Simulation summary

Ag4Al3GaSe8 [P1] was studied in HSE06 hybrid DFT, where its formation energy equals -0.72 eV/atom.
Within DFT (PBEsol), HfPd₃Al₂ intermetallic [No. 164] is found to have a single-crystal elastic constant C33 of 204.3 GPa, a single-crystal elastic constant C44 of 40.82 GPa, a Poisson's ratio (Hill) of 0.400, an isotropic aggregate VP of 4.691 km/s, a transverse wave speed cT in a polycrystalline solid of 1.916 km/s and a θD^el of 259.4 K.
Within DFT-LDA, substitutional P on the Si site in Li₄Mg₂SiGe [No. 35] (1-in-4 replacement) (remark: doubtful: the moment doesn't fit the electron count, so bands are partly filled on this k-mesh) is found to have a net spin magnetic moment per cell of 0.522 Bohr magnetons and a maximum atom-resolved spin moment of 0.028 Bohr magnetons.
Within SCAN+rVV10, the (010) surface of IrPTe [Pca21] (18.2 Å film) is found to have a CBM depth below vacuum of 4.34 eV.
the copper cadmium tin selenide Cu₂CdSnSe₄ [No. 42] was studied in B1WC, where its calculated VBM–CBM gap equals 0.58 eV. When Cu2CdSnSe4 (tetragonal, I-42m) is measured, the band gap is 0.89 eV.
Sc₄NS [No. 12] was studied in PET-OMat-S (machine-learned potential), where its Hill-averaged shear modulus GH equals 41.38 GPa, its Young's modulus E in the Hill approximation equals 104.8 GPa, its Poisson's ratio (Hill) equals 0.266, its isotropic aggregate VP equals 6.202 km/s, its transverse wave speed cT in a polycrystalline solid equals 3.501 km/s and its θD^el equals 438.2 K.
Within DFT (PBEsol), substitutional Ge on the As site in Zn₂Si₂P₃As [No. 5] (1-in-4 replacement) (remark: doubtful) is found to have a substitution energy of 1.29 eV.
InAl₂BAs₄ [No. 160] was studied in HSE06 hybrid DFT, where its calculated VBM–CBM gap equals 0.16 eV.
Within r2SCAN meta-GGA, RuAg₂Zn₅ intermetallic [No. 69] is found to have a lattice constant a of 5.524 Å, a lattice constant b of 5.526 Å and a c of 15.19 Å.
Within MACE-MPA-0 (machine-learned potential), the (010) surface of ScCoP [Pnma] (5.6 Å film) is found to have a specific surface energy of 2.02 J/m2.
A neutral Ga antisite on the Mg site in magnesium vanadium gallium carbide MgV₄GaC₂ [No. 187] (32-atom host supercell) was studied in r2SCAN meta-GGA, where its average outward breathing displacement of the defect's nearest neighbours equals -0.026 Å and its displacement d_max of the most displaced host atom equals 0.057 Å.
Within HSE06 hybrid DFT, Al substituting for In in wurtzite InAs [P63mc] (1 in 18) (remark: doubtful: it includes the strain energy of another functional's geometry) is found to have a substitution energy of -0.44 eV.
The (110) surface of WRu2Ga [P4/mmm] (8.4 Å film) was studied in PET-OMAD-S (machine-learned potential), where its specific surface energy equals 2.32 J/m2.
A neutral Zr antisite on the Te site in zirconium aluminum telluride Zr₆AlTe₂ [No. 157] (27-atom cell, chemical potentials of the pure elements) was studied in HSE06 hybrid DFT (remark: doubtful: it includes the strain energy of another functional's geometry), where its formation energy E_f equals 3.73 eV.
Within r2SCAN meta-GGA, the lanthanum rhodium gallium silicide La₃Rh₁₈Ga₂Si₁₀ [No. 5] (dopant pair: middle) is found to have a lattice constant a of 10.42 Å, a lattice constant b of 12.13 Å, a c of 8.044 Å and a shortest Ga–Ga distance of 3.808 Å.
Substitutional Sb on the Te site in HfSnS₂Te₂ [No. 74] (1-in-8 replacement) was studied in DFT (PBEsol), where its substitution energy equals 1.11 eV.
Within r2SCAN meta-GGA, a neutral Sn interstitial in Sn4Bi2P [R-3m] (28-atom cell) is found to have a displacement d_max of the most displaced host atom of 0.916 Å.
Within HSE06 hybrid DFT, ScTiCo₄Ga₆ intermetallic [No. 38] (remark: doubtful: the average over energy may be far from the value at the Fermi level itself, and can even change the other way) is found to have a density of states within about 0.4 eV of the Fermi energy of 0.370 states/eV per atom.
Within DFT (PBEsol), ScMo₂AlIn₃ intermetallic [No. 42] is found to have a calculated VBM–CBM gap of 0.00 eV.
The (100) surface of hafnium niobium boride HfNb₂B₄ [No. 71] (thickness t = 7.9 Å) was studied in r2SCAN meta-GGA, where its specific surface energy equals 3.41 J/m2.
Within DFT (PBEsol), Co₇NiSiGe₃ [No. 6] is found to have a density of states within about 0.4 eV of the Fermi energy of 1.012 states/eV per atom, a spin polarisation near the Fermi level of -14.29 % and a maximum atom-resolved spin moment of 0.487 Bohr magnetons.
FeCo₃Pt intermetallic [No. 11] was studied in PET-OMat-S (machine-learned potential), where its volume per atom equals 12.1 Å3/atom.
The (100) surface of Nb6WPt [I4/mmm] (11.4 Å film) was studied in r2SCAN+SOC, where its calculated VBM–CBM gap equals 0.00 eV.
The (100) surface of Y2ZrSb3 [I4/mmm] (8.5 Å film) was studied in HSE06 hybrid DFT (remark: doubtful: it includes the strain energy of another functional's geometry), where its specific surface energy equals 1.04 J/m2.